Calculations on BaSrHfZrO6 in F-43m with LAK yield a hole mass (harmonic mean over directions) of 1.304 m_e.
Calculations on GaBSb2 in R3m with GGA-PBEsol yield a volume of 22.9 Å³/atom.
With SevenNet-0 (machine-learned potential), we obtain for GaAlN2 in R3m (R3m order with 12% unlike pairs) a formation energy of -0.98 eV/atom.
Calculations on monoclinic PtSi8Ti6Zr in Pm (under 2.5 GPa pressure) with DFT-LDA yield a density of states within about 0.4 eV of the Fermi level of 0.522 states/eV per atom.
Calculations on a nanosheet of MoS4Zr with DFT-LDA yield a work function of 6.33 eV.
With GW (G0W0 from PBE), we obtain for Cs2SnPbCl6 in P4/mmm (+2% biaxial strain in the (001) plane) a computed band gap of 2.14 eV.
With MS2, we obtain for B3As2Sb in P3m1 a computed band gap of 0.94 eV.
As measured, unstrained Bi (R-3m) has a smallest direct gap of 0.01 eV (0 K, L-point gap of a semimetal, indirect band overlap). With GGA-PBEsol, we obtain for Bi-I (uniaxial strain ∥ [1-100]: +3%) a computed band gap of 0.00 eV.